Computed values

[r²SCAN+rVV10] ferroelectric Pca2_1 HfO2(001) film sandwiched between Ti-terminated TiN(111) electrodes under short-circuit conditions, 8 cation planes thick, rock-salt TiN strained to fit the film, abrupt single-domain model, polarization counted from cubic fluorite, with 1/2 O removed and 1/2 N added for each outermost cation at its top interface, polarized toward the top interface, planes counted from the interface that the polarization points away from (remark: not checked against measurements): local density of states at the Fermi energy in cation plane 7 = 0.10 per eV per cation, local density of states at the Fermi energy in cation plane 8 = 0.40 per eV per cation